DFT results

HISS run on an O vacancy with added F near the interface of amorphous Al2O3 on monolayer MoS2, 1.5 Å into the amorphous Al2O3 from interface 1 (remark: one site in one model; includes a wider rearrangement of the stack; a lower structure may be missing; not checked against measurements) finished: binding energy relative to a free F atom, positive if bound, Fermi level at the valence-band top of 1L MoS2 = 3.86 eV, binding energy (positive if bound) relative to a free F atom, Fermi level at mid-gap of monolayer MoS2 = 4.93 eV, Eb (>0 bound, free F atom reference) with EF at the CBM of ML MoS2 = 6.01 eV
finite-field PBEsol run on amorphous SiO2 with a surface OH density of 4.1 nm⁻², those unreacted O-H bonds that were held in place (3 per cell) around the step O-H* + O-SiCl3* → (O)2SiCl2* + HCl (earlier: SiCl4 binds at O-H and loses Cl as HCl), cell area 1.5 nm² (remark: not checked against measurements; one small patch, and a learned potential made the glass; each bond is taken as a local mode) finished: total integrated IR intensity of their stretching bands before the step (out-of-plane polarization) = 147 km/mol